DFT results

According to hybrid DFT (HSE06), a vacant Si site near the interface of SiO2 on 4H-SiC(11-20) (0.7 Å into the 4H-SiC from interface 1, at a site bonded to 3 C + 1 O) (remark: one site in one model; the defect moves or rebonds away from this site; includes a wider rearrangement of the stack; this method missed its lab check) has a +2/+1 trap level above the valence band edge of 4H-SiC of 1.43 eV, a +2/+1 transition level below the CBM of 4H-SiC of 1.70 eV, a (+2/+1) charge transition level above the a-SiO2 VBM of 3.84 eV and a (+2/+1) charge transition level below the CBM of amorphous SiO2 of 3.63 eV.